{"formula": "SnSeO5", "sg": "C2/c", "case": "under an applied pressure of 3 GPa", "xc": "r2SCAN meta-GGA", "remark": "doubtful", "directionally averaged hole effective mass (harmonic mean) [m_0]": 2.910}
{"formula": "NaBaHgBi", "sg": "F-43m", "xc": "vdW-DF-C09", "remark": "doubtful", "directionally averaged hole effective mass (harmonic mean) [m_0]": 0.210}
{"formula": "AgCd2AlTe4", "sg": "I-42m", "xc": "AM05", "directionally averaged hole effective mass (harmonic mean) [m_0]": 0.247}
{"formula": "B8 BaO", "case": "under an applied pressure of 8 GPa", "xc": "HSE06 hybrid DFT", "remark": "doubtful: two programs disagree under PBEsol", "directionally averaged hole effective mass (harmonic mean) [m_0]": 0.984}
{"formula": "Al5NPAs3", "sg": "Imm2", "xc": "TASK", "directionally averaged hole effective mass (harmonic mean) [m_0]": 0.364}
{"formula": "InGa6As7", "sg": "R3m", "xc": "r2SCAN meta-GGA", "directionally averaged hole effective mass (harmonic mean) [m_0]": 0.145}
{"formula": "In2ScN3", "sg": "P3m1", "xc": "DFT (PBEsol)", "directionally averaged hole effective mass (harmonic mean) [m_0]": 0.425}
{"formula": "PbTaNbV2O11", "sg": "R3m", "xc": "r2SCAN meta-GGA", "directionally averaged hole effective mass (harmonic mean) [m_0]": 2.048}